Simulation summary

Formula, Symmetry, System, Functional, Remark, Result
RuCu5Pd3, Imm2, -, SevenNet-0 (machine-learned potential), -, volume 13.4 Å3/atom
ordered Ga0.5Al0.5N, Cm, "(001) in-plane biaxial strain of -2.4%, no out-of-plane cell relaxation", DFT-LDA, -, m_e* 0.29 m_e
calcium lead bismuth oxide (Ca2PbBiO6), R3, -, r2SCAN meta-GGA, -, formation energy -1.98 eV atom⁻¹
Ta-Cr compound TaCr8, I4/mmm, -, PET-OMat-S (machine-learned potential), -, single-crystal elastic constant C44 87.07 GPa; ν_H 0.288; longitudinal sound speed in the polycrystalline material 6.283 km/s; transverse sound velocity v_t of the polycrystalline aggregate 3.428 km/s; Debye temperature from elastic constants 492.7 K
Ru-Rh-Ni compound Ru2Rh4Ni5, P-1, -, HISS, -, calculated bandgap energy 0.00 eV
Sr-Ir-Ru compound SrIrRu, Imma, -, SevenNet-0 (machine-learned potential), -, volume 19.5 Å3/atom
Cs2PdO2, Immm, -, BEEF-vdW, -, Debye temperature from elastic constants 208.3 K
Sc4CSeS2, Imma, ordered Imma structure with 62% unlike-atom pairs, HSE06 hybrid DFT, doubtful: it includes the strain energy of another functional's geometry, total-energy difference E − E(ordered Cmmm) 75.10 meV atom⁻¹